PBEsol on HSE06 geometries run on m-HfO2, complex formed by an Y-on-Hf substitution and a Sc-on-Hf substitution, charge -1, spin 1/2, about C1 symmetry, nucleus: O with 1 Sc at 2.15 Å and 2 Hf at 2.17 to 2.22 Å, with the most spin (remark: this charge is never the stable one) finished: isotropic ¹⁷O hyperfine coupling a = -18.2 MHz, axial ¹⁷O hyperfine coupling b (A∥ = a + 2b) = -71.4 MHz, quadrupole coupling eQVzz/h of ¹⁷O = -7.68 MHz, net spin on the atom (in its Voronoi cell) = 0.488 electrons